First-principles data

Si(001)-(2×1) slab with the remaining surface sites passivated by hydrogen, band of the Si-H stretch of SiH2 bonded to two Si (the higher in wavenumber of 2 such; one mode per cell) at the reacting site before the step Cl* + H* → HCl(g) (with one atom from each of two neighbouring top atoms that aren't dimerised (SiH-Cl and SiH-H); each site atom also has an outer H), computational cell 2.4 nm² in area / r2SCAN+rVV10 (remark: not checked against measurements; this method's intensities are noisy on Si and Ge, and weak ones by twofold or more) / infrared intensity per cell for polarization perpendicular to the surface 4.1 km/mol
OH-terminated α-cristobalite SiO2(101) with 4.9 single Si-OH groups per nm², band of the bend of OH bonded to Si (the lower in wavenumber of 2 such; one mode per cell) at the reacting site after the step O-HfCl3* + H2O → O-HfCl2(OH)* + HCl (earlier: HfCl4 binds at O-H and loses Cl as HCl), computational cell 1.6 nm² in area / PBEsol (remark: not checked against measurements; the product may have lower forms; less sure, as it couples to atoms that were held; rough, from few k-points) / total in-plane IR intensity per cell (both components added) 40 km/mol